Calculated properties

compound	system	method	remark	potential energy (relative to the slab at rest and the projectile far away) [eV]
Cl-terminated Si(100)-(2×1) (one Cl per dimer atom)	one impact of a neutral 5 eV Cl atom, incident along the normal, aimed at a point 0.1 Å from the highest Si atom, on a line that passes 0.75 Å from Cl 1.9 Å above the top and 0.10 Å from Si at the top, slab at 0 K, at the moment of the greatest force on the projectile	r²SCAN	not checked against measurements; one trajectory, not a mean	2.29
pristine tungsten (100) surface	one impact of a neutral 8 eV He atom, incident along the normal, on a line that passes 1.46 Å from W at the top and 1.59 Å from W at the top, slab at 0 K, at the moment of the greatest force on the projectile	PBEsol on r²SCAN geometries	not checked against measurements; one trajectory, not a mean	5.95
fluorinated monoclinic HfO2(-111), with 18.3 F per nm²	one impact of a neutral 50 eV Ar atom, incident along the normal, aimed at a point 0.1 Å from the middle of the widest gap between the top atoms, on a line that passes 1.73 Å from F 1.0 Å above the top and 1.85 Å from F 0.3 Å above the top, slab at 0 K, at the moment of the greatest force on the projectile	RPBE on r²SCAN geometries	not checked against measurements; one trajectory, not a mean	37.27
pristine platinum (111) surface	one impact of a neutral 6.8 eV Xe atom, incidence angle 30° from the surface normal, impact parameters 0.97 and 1.60 Å to two top-layer Pt atoms, slab at 0 K, at peak force on the projectile	r²SCAN	not checked against measurements; one trajectory, not a mean	3.68
graphite (0001) substrate	one impact of a neutral 42 eV Ar atom, incident along the normal, aimed at a point 0.1 Å from the middle of the widest gap between the top atoms, on a line that passes 1.32 Å from C at the top and 1.36 Å from C at the top, slab at 0 K, at the moment of the greatest force on the projectile	RPBE on r²SCAN geometries	not checked against measurements; one trajectory, not a mean	21.27
amorphous SiO2 with a free OH surface concentration of 1.4 × 10¹⁴ cm⁻²	one impact of a neutral 25 eV Ar atom, incident along the normal, aimed at a point 0.1 Å from the highest Si atom, on a line that passes 1.28 Å from O at the top and 1.96 Å from H 0.1 Å above the top, slab at 0 K, at the moment of the greatest force on the projectile	r²SCAN	not checked against measurements; one trajectory, not a mean; a learned potential made the glass	11.99